{"formula": "SrCaNb₂O₆", "sg": "Pmn2₁", "xc": "DFT-r2SCAN", "maximum first-shell Sr–neighbour separation r_max [Å]": 2.795}